rev-vdW-DF2 gives the band of the Pt-C stretch of CH3 bonded to two Mo and Pt (mixed with the Pt-C stretch of CH3 bonded to Pt; one mode per cell) at the reacting site after the step Pt(MeCp)Me3 → Pt(MeCp)Me2* + Me* on bare molybdenum (110) substrate (lateral cell size 1.1 nm²) (remark: such values missed their lab check in r2SCAN+rVV10; other bonds also changed, which the equation doesn't show; the product may have lower forms) a harmonic wavenumber of 481 cm-1.
r2SCAN meta-GGA gives a defect pair of vanadium at the Si position and Mg at the Si position in 4H-SiC (space group #186) (4H polytype, charge -1, Cs symmetry, local vibrational mode: the highest of 5, mostly of atoms other than the defect's Mg) (remark: the structure may be metastable in r2SCAN; may lie within the host's longitudinal optical band) a harmonic wavenumber of 968 cm-1.
PBEsol at r²SCAN's lattice gives the Al–Al complex (AlLa–AlLa) in hexagonal La2O3 (charge 0, Ci but nearly C2h symmetry, local vibrational mode: the 2nd highest of 7) (remark: its lab check passed, but had no case like this) a harmonic wavenumber of 698 cm-1.
r²SCAN+rVV10 gives the band of the O-H stretch of OH bonded to Si (the lower in wavenumber of 2 such; 2 modes per cell) at the reacting site after the step O-HfCl3* + Me2NNH2 → O-HfCl2(NHNMe2)* + HCl (earlier: HfCl4 binds at O-H and loses Cl as HCl) on (101)-oriented alpha-cristobalite SiO2 with 4.9 Q3 Si-OH surface sites per nm² (lateral cell size 1.6 nm²) (remark: such values missed their lab check in r2SCAN+rVV10; the product may have lower forms) a harmonic wavenumber (intensity-weighted mean) of 3806 cm-1, an anharmonic wavenumber (Morse estimate) of 3620 cm-1 and a harmonic wavenumber with D in place of H of 2772 cm-1.
RPBE at r²SCAN's lattice predicts that the N–Mg complex (NO–MgAl) in rhombohedral LaAlO3 (charge +2, C1 symmetry, local vibrational mode: the 2nd highest of 2 found about its light atoms) (remark: its lab check passed, but had no case like this) has a harmonic wavenumber of 864 cm-1.
PBEsol at r²SCAN's lattice predicts that the Si–Mg complex (SiHf–MgHf) in ferroelectric orthorhombic HfO2 (charge -2, C1 symmetry, local vibrational mode: the highest of 2, mainly a stretch of O-Si) (remark: its lab check passed, but had no case like this; the structure may be metastable in r2SCAN) has a harmonic wavenumber of 813 cm-1.
r²SCAN+rVV10 gives the band of the O-H stretch of OH bonded to Al (4 modes per cell) at the reacting site before the step O-H* + HfCl4 → O-HfCl3* + HCl on surface-hydroxylated α-Al2O3(1-102) with both non-bridging (4.1 nm⁻²) and bridging (4.1 nm⁻²) OH (lateral cell size 1.2 nm²) (remark: such values missed their lab check in r2SCAN+rVV10) a harmonic wavenumber (intensity-weighted mean) of 3855 cm-1, an anharmonic wavenumber (Morse estimate) of 3670 cm-1 and a harmonic wavenumber with D in place of H of 2807 cm-1.
r²SCAN+rVV10 predicts that the band of the rock of CH3 bonded to Si (mixed with the antisymmetric Si-C stretch of CH3 bonded to Si; the 2nd highest in wavenumber of 3 such; 2 modes per cell) at the reacting site after the step SiMe3(NMe2) → SiMe3* + NMe2* on bare InAs(110) (lateral cell size 1.6 nm²) (remark: the product may have lower forms) has a harmonic wavenumber (intensity-weighted mean) of 753 cm-1.
RPBE at r²SCAN's lattice predicts that B on Ga's site next to Li on Ga's site in wurtzite GaN (space group P63mc) (charge -2, C1 symmetry, local vibrational mode: the highest of 8 found about its light atoms, mainly a stretch of N-B) (remark: further local modes may be missing) has a harmonic wavenumber of 855 cm-1.
rev-vdW-DF2 gives the band of the skeletal bend at C bonded to O and W (mixed with the skeletal bend at W bonded to five C and four Ru; the higher in wavenumber of 2 such; 5 modes per cell) at the reacting site after the step W(CO)6 → W(CO)5* + CO* on bare ruthenium (0001) substrate (lateral cell size 1.0 nm²) (remark: such values missed their lab check in r2SCAN+rVV10; the product may have lower forms) a harmonic wavenumber (intensity-weighted mean) of 490 cm-1.
PBEsol at r²SCAN's lattice gives N on Te's site in ZnTe (space group F-43m) (charge -1, Td symmetry, local vibrational mode: the highest of 2, 3-fold degenerate) a harmonic wavenumber (64-site cell, one k-point) of 497 cm-1.
PBEsol at r²SCAN's lattice gives the O self-interstitial (O_i) in MgO (charge +1, C2h symmetry, local vibrational mode: the only one, mainly a stretch of O-O) (remark: its lab check passed, but had no case like this) a harmonic wavenumber of 1089 cm-1.